DFT results

According to PET-OMAD-S (machine-learned potential), rhombohedral AlBNAs (#160) has an E_f of -0.6 eV atom⁻¹.